Calculated properties

Task: estimate the B3LYP-D4/C-PCM result for the first transition state in the aqueous oxidation of the Ge-Si bond of GeH2(SiH3)-SiH3 (a cluster model of SiGe) by HO2⁻ (6 further explicit waters, etchant at 1 mol/L, multistep oxidation; at this point: Si-O forms).
Answer: r(Ge–Si_leaving) 2.387 Å and imag. freq. (abs. value) 44 cm^-1

Q: What does r²SCAN give for a Ga atom (bonded to 4 O; 3.76 Å from the defect) at an O vacancy (charge +2; the missing O was bonded to 2 In and 2 Zn; nearest metals Zn at 2.2 Å, Zn at 2.7 Å, In at 2.9 Å, Ga at 3.1 Å and Ga at 3.1 Å) in amorphous indium gallium zinc oxide with an atomic ratio of In:Ga:Zn = 3:1:1 (remark: not checked against measurements; a learned potential made the glass; without the cell's charged background, about 0.2 eV higher per unit of positive charge; with the core hole its sign may differ)?
A: The initial-state contribution to the Ga 1s binding energy shift from the average over Ga atoms in the defect-free film is 0.24 eV and the defect-induced initial-state shift in the Ga 1s binding energy of the same atom is 0.15 eV.